DFT results

r2SCAN gives an added W atom in pentatitanium trisilicide (Ti<sub>5</sub>Si<sub>3</sub>) (P6<sub>3</sub>/mcm) (on a Si site, having kicked out the Si atom) a magnetic moment of W of 0 μB, a relaxation volume of 17.8 Å³, a shortest W-Ti distance of 2.64 Å and a shortest W-Si distance of 2.83 Å. RPBE on rescaled PBEsol geometries predicts that the solute W on the (0001) surface of ruthenium (Ru) (P6<sub>3</sub>/mmc) (unreconstructed stepped (01-19) surface, terraces averaging 10.5 Å in width between alternating A- and B-type steps, substitutional W on an edge Ru site of the A-type step (close-packed, square microfacet), 1 W per 8.1 Å of step length) has a magnetic moment of W of 0.0 μB.